DFT results

At the r²SCAN level, GB diffusion of O in fcc Rh, Σ9 (114)[1-10] symmetric tilt boundary (remark: this method missed its lab check) shows an energy difference between substitutional O and the most stable state of O there of 0.80 eV and a relative energy of interstitial O, referenced to the most stable O state there of 0.00 eV.